Simulation summary

gaseous VI, name: vanadium monoiodide
functional: ωB97M-V//ωB97X-D3(BJ)
remark: not a one-electron transition, so may not be a spectrum's first strong band
V 3d component of the MO emptied upon vertical ionization: 81 %
I 5p component of the MO emptied upon vertical ionization: 17 %
rms radius of the hole orbital for vertical ionization: 1.4 Å

gaseous VH3, name: vanadium trihydride
functional: ωB97M-V//ωB97X-D3(BJ)
remark: spin-contaminated
V 3d component of the MO emptied upon vertical ionization: 98 %
rms radius of the hole orbital for vertical ionization: 0.8 Å

gaseous V(NH2)4, name: tetraamidovanadium
functional: ωB97M-V//ωB97X-D3(BJ)
V 3d component of the MO emptied upon vertical ionization: 90 %
H 1s component of the MO emptied upon vertical ionization: 7 %
rms radius of the hole orbital for vertical ionization: 1.0 Å

gaseous VCl3I, name: trichloroiodovanadium
functional: ωB97M-V//ωB97X-D3(BJ)
V 3d component of the MO emptied upon vertical ionization: 68 %
Cl 3p component of the MO emptied upon vertical ionization: 20 %
I 5p component of the MO emptied upon vertical ionization: 10 %
rms radius of the hole orbital for vertical ionization: 1.5 Å